Simulation summary

At the r²SCAN level, KNbO3 (space group P4mm) shows a calculated band gap of 2.00 eV.
At the HSE level, CdCe2Rb3S6 (space group #12) shows a calculated band gap of 0.32 eV.